K3BaSe2Cl (P4/mmm) was studied in rev-vdW-DF2, where its electron band mass equals 0.31 mₑ.
Within PBE, NbTaO₅ (#11) is found to have an electron band mass of 0.58 mₑ.
ordered W₀.₅Mo₀.₅S₂ (#187) (-1.2% biaxial strain in the (0001) plane) was studied in PBE+D3(BJ), where its electron band mass equals 0.51 mₑ.
Within PBE, Ti₂CuLaO₆ (#123) (remark: doubtful) is found to have an electron band mass of 0.66 mₑ.
Within LDA, ZnBeS₂ (#160) (+3% biaxial strain in the (0001) plane, other dimensions held) (remark: doubtful) is found to have an electron band mass of 0.22 mₑ.
Within PBEsol, Al₃Ga₃In₂N₈ (#6) (-1% biaxial strain in the (100) plane) is found to have an electron band mass of 0.19 mₑ.
Within PBEsol, PbSb2O6-type SrSb₂O₆ is found to have an electron band mass of 0.40 mₑ.
Within RPBE+D3, Hg2ZnTe3 (C2) is found to have an electron band mass of 0.24 mₑ.
Within r²SCAN, Ti₂PbSrO₆ (#44) (+3% uniaxial strain along [001], other dimensions held) is found to have an electron band mass of 0.88 mₑ.
2H-WSe2 (P63/mmc) (-3% biaxial strain in the (0001) plane) was studied in GFN1-xTB (tight binding), where its electron band mass equals 0.42 mₑ.
Within PBEsol, TaK₃O₈ (#121) (+1.6% biaxial strain in the (001) plane, other dimensions held) is found to have an electron band mass of 1.47 mₑ.
Within LDA (VWN), KBiTi2O6 (Fm-3m) is found to have an electron band mass of 0.28 mₑ.
HfZrO4 (P21/m) was studied in TPSS (remark: doubtful: the differences between the cells may be largely numerical noise or rounding), where its electron band mass equals 0.88 mₑ.
Within revPBE, NbInBa₂O₆ (#123) (+1% biaxial strain in the (001) plane) is found to have an electron band mass of 0.45 mₑ.
Within LDA, Zr₂Al₂O₇ (#12) (at 12 GPa) is found to have an electron band mass of 1.38 mₑ.
Within PBE, BiZnBa₂Sb (#46) (+1.2% biaxial strain in the (100) plane) (remark: doubtful: the gap is so narrow that the bands may be inverted) is found to have an electron band mass of 0.60 mₑ.